Simulation summary

- Li4BaAs2 (space group R-3m, no. 166): PBEsol elastic Debye temperature θ_D 342.3 K
- Ti2Pt3S5Se5 (space group Cm, no. 8): HSE06+D3(BJ) calculated minimum direct band gap 0.848 eV
- ZrBi(001) (space group P213, no. 198), thickness t = 5.8 Å: r2SCAN+rVV10+SOC average DOS within approximately ±0.4 eV of the Fermi level 0.550 states/eV per atom
- Li9BiSb2 (space group Immm), (001) surface, 13.9 Å film: PBEsol E_surf 0.6 J m-2
- Ca2AgCu4As3 (space group P-4m2, no. 115), V(Ca)× defect, cell size N_atoms = 30: HSE06 average DOS within approximately ±0.4 eV of the Fermi level 0.202 states/eV per atom
- Ga3PSb2 (space group R3), Ge substituting for Ga (site 3 of 4), 1 in 24: PBEsol (remark: doubtful) substitution energy E_sub 0.9 eV
- MgPt2Al (space group P4/mmm, no. 123), V(Al)× defect, cell size N_atoms = 32: r2SCAN average DOS within approximately ±0.4 eV of the Fermi level 0.208 states/eV per atom
- BaN3Cl(010) (space group P21/m, no. 11), thickness t = 8.9 Å: BEEF-vdW (remark: doubtful: it includes the strain energy of another functional's geometry) E_surf 0.4 J m-2
- CsH4AlO2F4 (space group C2/c, no. 15), H(i)× defect, cell size N_atoms = 24: DD-r2SCANH calculated largest energy gap near the Fermi level 8.367 eV, calculated ε(lowest unoccupied) − ε(highest occupied) 8.367 eV, total spin magnetic moment of the cell 1 μ_B, highest spin moment of any atom 0.760 μ_B
- HfTiN2 (space group P63/mmc), neutral Ti vacancy, 32-atom cell, from the pure elements: PBEsol defect formation enthalpy ΔH_f 4.1 eV
- SrMg2AuGa (space group I4mm, no. 107), Ag(Mg) defect, 1-in-10 replacement: TM average DOS within approximately ±0.4 eV of the Fermi level 0.558 states/eV per atom
- Y2RhSi2 (space group P4/mbm), (100) surface, 6.5 Å film: N12 (remark: doubtful: it includes the strain energy of another functional's geometry) E_surf 2.0 J m-2
- HfTi3Bi2P2(11-20) (space group P3m1, no. 156), thickness t = 9.2 Å: r2SCAN+D3(BJ)+SOC (remark: doubtful: it includes the strain energy of another functional's geometry) E_surf 1.8 J m-2
- NbCo4Ag (space group F-43m): HSE06 magnetic moment per atom 1.0 μB per atom
- Ti2In5 (space group P4/mbm, no. 127), Hf(Ti) defect, 1-in-8 replacement: MS0 average DOS within approximately ±0.4 eV of the Fermi level 0.611 states/eV per atom
- Pb4SnSe4Te (space group Cm, no. 8), Sb(Pb) defect (site 2 of 4), 1-in-12 replacement: HSE06 (remark: doubtful: it includes the strain energy of another functional's geometry) substitution energy E_sub 1.7 eV